compound, symmetry, system, theory, remark, result
CSi5, P-3m1, -, PBEsol, -, volume 16.5 Å³ per atom
CaPt2Al9, P6/mmm, +2% biaxial strain in the (0001) plane, MACE-MPA-0 (machine-learned potential), -, volume 18.8 Å³ per atom
Cd3SSeTe, P3m1, -, SevenNet-0 (machine-learned potential), -, elastic constant C44 10.22 GPa; Poisson's ratio (Hill average) 0.369; longitudinal speed of sound in a polycrystal 3.278 km/s; transverse speed of sound in a polycrystal 1.492 km/s; elastic Debye temperature 160.0 K
PdFe, "Pm-3m, no. 221", -, PBE, not the ground state, volume 14.2 Å³ per atom